compound  case  theory  remark  harmonic freq. (intensity-weighted avg.) [cm-1]  harmonic wavenumber ν̃ of the deuterated analogue (D instead of H) [cm-1]
a-SiO2 with 4.1 surface OH sites per nm²  band of the Si-O stretch of OH bonded to Si (mixed with the motion of the slab's own bonds; the lower in wavenumber of 2 such; 2 modes per cell) at the reacting site before the step O-H* + O-HfBr3* → (O)2HfBr2* + HBr (earlier: HfBr4 binds at O-H and loses Br as HBr), cell area 1.5 nm²  r2SCAN+rVV10  such values missed their lab check in r2SCAN+rVV10; one small patch, and a learned potential made the glass  974  956